crystal & case & theory & remark & result \\
\hline
indium niobate (010) on barium tungstate (101) & - & r²SCAN+rVV10 with HSE06 band edges & - & valence band discontinuity ΔE$_{v}$ (positive if higher in InNbO$_{4}$) 0.15 eV; conduction band discontinuity ΔE$_{c}$ (positive if higher in InNbO$_{4}$) -1.20 eV \\
Sc$_{3}$InN(100)/BaMg$_{2}$As$_{2}$(10$\bar{1}$1) junction & - & r²SCAN+rVV10 & this method failed a lab check: work of separation & work of separation per unit area 1.10 J/m² \\
junction between BiGa$_{0.5}$Sc$_{0.5}$O$_{3}$ and barium stannate, coherently strained to (001)-oriented Sr$_{0.5}$Pb$_{0.5}$SnO$_{3}$ & - & a dielectric-dependent hybrid+SOC & this method failed a lab check: barrier for electrons & conduction band discontinuity ΔE$_{c}$ (positive if higher in BaSnO$_{3}$) -1.079 eV \\
lanthanum monotelluride (100)/rubidium auride oxide (110) junction & - & r²SCAN+rVV10 & this method failed a lab check: work of separation & work of separation per unit area 0.91 J/m² \\
substitutional As on the Ge site at the GeO$_{2}$/Ge(111) interface & 1.79×10¹⁴ per cm² & HSE06 & a nearly equal site gives another shift; energies inside the oxide are probably several eV too high; an idealized interface; this method failed its lab check & total energy with the impurity replacing Ge in the interior of Ge minus that with it at the main interface site 0.08 eV; ΔE (substituting for Ge in Ge atomic layer 2, relative to the main interface site) 0.00 eV; ΔE$_{site}$ (O-substitutional, at interface, main interface site = 0) -0.02 eV; site energy when replacing germanium in the interior of GeO$_{2}$, with the main interface site taken as zero 2.18 eV \\
interfacial gallium impurity on germanium lattice sites, NiGe(101) on Ge(111) & 1.79×10¹⁴ per cm² & r²SCAN & an idealized interface; this method failed its lab check & E(Ge site, NiGe atomic layer 3) − E(main interface site) 0.12 eV; site energy when replacing germanium in the interior of NiGe, with the main interface site taken as zero 0.30 eV \\
Pb(111) on HfO2(101) (tetragonal zirconia structure) & - & r²SCAN+rVV10 with HSE06 band edges & - & n-SBH 1.91 eV \\
copper gallium telluride (103) on silver gallium selenide (103) & - & r²SCAN+rVV10 with dielectric-dependent hybrid r²SCAN band edges & not checked against measurements & valence band discontinuity ΔE$_{v}$ (positive if higher in CuGaTe$_{2}$) 0.96 eV; conduction band discontinuity ΔE$_{c}$ (positive if higher in CuGaTe$_{2}$) 0.49 eV \\
magnesium oxide (100)/GST124(0001) junction & - & r²SCAN+rVV10 & - & work of separation per unit area 0.32 J/m²; smallest cross-interface atomic separation 3.38 Å; interface dipole (ID) -0.08 eV \\
interface between ruthenium aluminide (110) and tungsten disilicide (101) (molybdenum disilicide structure) & - & r²SCAN+rVV10 & - & interfacial separation 1.88 Å \\
crystalline Ru3Ir on amorphous HfO2 with 4.5 O/nm² between them & - & r²SCAN & a learned potential made the glass; this method failed its lab check & effective work function 5.118 eV \\
InAs0.125P0.875/InAs0.375P0.625 on InP(001) & - & HSE06+SOC & - & conduction band discontinuity ΔE$_{c}$ (positive if higher in InAs$_{0.375}$P$_{0.625}$) -0.116 eV; valence band discontinuity ΔE$_{v}$ (positive if higher in InAs$_{0.125}$P$_{0.875}$) -0.163 eV; calculated energy gap of InAs$_{0.125}$P$_{0.875}$ 1.234 eV; calculated energy gap of InAs$_{0.375}$P$_{0.625}$ 0.956 eV \\